First-principles data

* Ag3 S4 Ta1 (P-43m): r²SCAN+rVV10 distance to the next valence band 0.00 eV
* Br5 Li1 Rb1 Sc1 (C2/c): r²SCAN+rVV10 distance to the next valence band 0.01 eV
* dolomite-type MgCd(CO3)2: DFT-r2SCAN distance to the next valence band 0.02 eV
* Ra2BiAt (R-3m): r²SCAN+rVV10 distance to the next valence band 0.00 eV
* K1 Nb13 O33 (C2/m): DFT-r2SCAN distance to the next valence band 0.21 eV
* Ba1 I4 K2 (C2/m): r²SCAN+rVV10 distance to the next valence band 0.01 eV
* Ge1 O6 Sb1 Sc1 (P42nm): DFT-r2SCAN distance to the next valence band 0.31 eV
* TlPHSe3 (C2/m): r²SCAN+rVV10 distance to the next valence band 0.20 eV
* InAl(BO3)2 (R-3): DFT-r2SCAN distance to the next valence band 0.00 eV
* Ac6 O12 Te1 (R-3): DFT-r2SCAN distance to the next valence band 0.00 eV
* Hf(Se2O5)(SeO4) (Cc): DFT-r2SCAN distance to the next valence band 0.00 eV
* La2 Se5 Zr1 (Pnma): r²SCAN+rVV10 distance to the next valence band 0.21 eV
* F6 Pd1 Sr1 (R-3m): DFT-r2SCAN distance to the next valence band 0.08 eV
* Ac2BrF5 (Immm): DFT-r2SCAN distance to the next valence band 0.08 eV
* AgHgTeI (R3m): r²SCAN+rVV10 distance to the next valence band 0.00 eV
* Hg1 I4 K2 Sn1 (C2/m): r²SCAN+rVV10 distance to the next valence band 0.41 eV